## wurtzite GaN with In on 33.3% of the cation sites, (0001) film at +1% biaxial strain, one quasi-random Ga32In16N48 cell
DFT-LDA results
remark: not checked against measurements
a-axis length: 3.301 Å
lattice constant c: 5.280 Å

## w-aluminium nitride, carbon incorporated on the aluminum sublattice, charge 0, spin 1/2, about Cs symmetry, nucleus: C with 3 N at 1.48 to 1.49 Å, part of the defect and with the most spin
HSE06 hybrid DFT results
¹³C hyperfine A-tensor eigenvalue closest to zero: 46.9 MHz
intermediate-magnitude principal value of the ¹³C hyperfine tensor: 47.0 MHz
principal ¹³C hyperfine coupling constant of largest magnitude: 273 MHz
core spin-polarisation contribution to the ¹³C Fermi contact term: -92.1 MHz

## S vacancy near the h-BN/monolayer MoS2 interface, 1.5 Å into the monolayer MoS2 from interface 1, total charge 0, reaction: the S vacancy + H2 → 2 H on its cations
HSE06+D3(BJ) results
remark: one path at one site in one model; may include a change elsewhere in the stack; a lower spin state wasn't relaxed; not checked against measurements
energy barrier from the initial state to the transition state: 0.23 eV
energy of the transition state relative to the final state: 1.10 eV

## amorphous HfSiO4, one Kr atom, at one cell's lowest site, centred 2.97 Å from the nearest atom of the undisturbed glass, closest contact Kr to O 3.08 Å, at rest
r2SCAN+rVV10 results
remark: a learned potential made the glass
highest harmonic frequency of the guest (host atoms fixed): 80 cm^-1
2nd highest harmonic frequency of the guest (host atoms fixed): 80 cm^-1
3rd highest harmonic frequency of the guest (host atoms fixed): 40 cm^-1

## reaction MoCpCl* → Mo(Cp)* + Cl* on Mo(110)
rev-vdW-DF2 results
length of the breaking Mo-Cl bond in the transition state: 2.95 Å
magnitude of the imaginary frequency at the transition state in the rigid-slab approximation: 115 cm^-1
net atomic Bader charges summed over the adsorbate in the transition state: -1.61 e
ZPE(TS) − ZPE(reactant state): -0.01 eV

## Langmuir–Hinshelwood step Al(N(CH3)2)2* + TaI5* → Al(N(CH3)2)2I* + TaI4* on the Al-terminated Al3Ta(110) slab
harmonic transition-state theory on r2SCAN+rVV10//rev-vdW-DF2 results
remark: the same calculation in rev-vdW-DF2 missed its lab check on barriers
log₁₀(k1/s⁻¹), forward step, per site with θ = 1 for each adsorbed reactant, T = 200 °C: 10.3
log₁₀(k1/s⁻¹), forward step, per site with θ = 1 for each adsorbed reactant, T = 300 °C: 10.6
log₁₀(k1/s⁻¹), forward step, per site with θ = 1 for each adsorbed reactant, T = 400 °C: 10.8
lg(k_rev/s⁻¹) at 300 °C, site-normalised, unit coverages: -4.2

## non-crystalline Si3N4 with 4.3 surface NH2 and 4.3 surface NH per square nanometer, reaction N-H* + Ru(tmm)(CO)3 → N-Ru(CO)3(tmm·H)* (Ru(tmm)(CO)3 = tricarbonyl(trimethylenemethane)ruthenium) at a full inhibitor layer of acetic acid (bound by AcOH + NH2* → C2H3O2* + NH3; 4.3 per nm²), less one molecule per cell,, in-plane cell area 1.16 nm²
optB88-vdW//r2SCAN+rVV10 results
remark: not checked against measurements; its edge-sharing tetrahedra may be unusually reactive; one patch of a glass that a learned potential made; the slab has a lower form
reaction energy before product desorption, relative to the separated reactants: 0.24 eV

## the gas-phase reaction WCl5(SH) → WCl5 + SH
PBE0-D3(BJ) results
remark: not checked against measurements; spin-orbit coupling is treated only roughly
bond dissociation energy at 298 K (as an enthalpy): 145.0 kJ mol⁻¹
entropy of reaction, ΔS_rxn (T = 298 K, P = 1 bar): 155 J/(mol K)

## ZrSiO4 [I41/amd], P migration by the interstitial mechanism, path: the lowest for long-range travel along one line, charge -1
r2SCAN meta-GGA results
remark: a rival form or path lies close; not checked against measurements
migration volume ΔVm = ∂Em/∂P: -1.1 Å^3
∂Em/∂ε_biax in the (001) plane, tensile strain positive: -29 meV/%
minimum strain derivative of the migration barrier over orientations, uniaxial stress along [100] (tensile strain positive): -59 meV/%
maximum strain derivative of the migration barrier over orientations, uniaxial stress along [100] (tensile strain positive): 31 meV/%

## the reaction HCOOH* → HCO* + OH* on Rh(111)
rev-vdW-DF2 results
remark: not checked against measurements
ΔE_rxn (species adsorbed separately): -0.04 eV

## diamond cubic Si [Fd-3m], Ir on Si's site, charge 0, spin 1/2, about C3v symmetry, nucleus: Si with 1 Ir at 2.31 Å and 3 Si at 2.35 to 2.39 Å, 2.31 Å from the atom with the most spin, mean of 3 alike
DD-PBE0 on HSE06 geometries results
remark: rough, as it's sensitive to the k-mesh; the isotropic part lacks core polarization
isotropic ²⁹Si hyperfine parameter A_iso: -1.80 MHz
axial component b of the ²⁹Si hyperfine tensor (A∥ = a + 2b): -2.70 MHz

## Al–amidinate bond cleavage on Al/Co-terminated CoAl(110) (Al(iPr-amd)Cl2* → AlCl2* + iPr-amd*), iPr-amd: N,N'-diisopropylacetamidinate
rev-vdW-DF2 results
remark: this method puts whole depositions too far uphill; the program warned about an electronic state
ΔE_rxn (species adsorbed separately): -0.10 eV

## amorphous In-Ga-Zn oxide (In:Ga:Zn = 1:3:2), O atom (bonded to 2 Ga and 1 Zn; 2.88 Å from the defect) at interstitial H (charge -1; as H on metal; nearest metals Zn at 1.6 Å, In at 2.1 Å, Ga at 2.4 Å, Ga at 3.1 Å and Ga at 3.2 Å)
HSE06 on r2SCAN geometries results
remark: such values missed their lab check; a learned potential made the glass; usually not the lowest form at this charge; includes a lasting rearrangement of the glass
nuclear quadrupole coupling constant C_Q of ¹⁷O: 5.43 MHz

## tetragonal polymorph of Hf0.5Zr0.5O2 (P42/nmc) with silicon replacing 6.25% of the host cations, epitaxially strained to the (111) plane of the polar phase at 0% biaxial strain, in its own lowest-energy orientation, single Hf15Zr15Si2O64 SQS
DFT (PBEsol) results
remark: not checked against measurements; the tetragonal cell is distorted, and is tetragonal only on average
ε∞ (mean): 5.20

## cubic scandium sesquioxide, indium incorporated on the scandium sublattice, at the 8a Wyckoff position with 6 O nearest neighbours, average distance 2.12 Å
DD-RSH-CAM results
remark: this charge state isn't settled
shortest In–O bond length, q = -2: 2.46 Å
In displacement from the ideal lattice site, charge state -2: 0.47 Å

## single Mo atom on suspended single-layer 1H-MoSe2 with one V_Se in the top face, at the site where it settles coming from above, 80 atoms per repeat unit of the sheet
HSE06+rVV10 on r2SCAN+rVV10 geometries results
ε_HOMO relative to E_vac on the atom's side: -5.49 eV
LUMO level, with the atom-side vacuum level as zero: -4.11 eV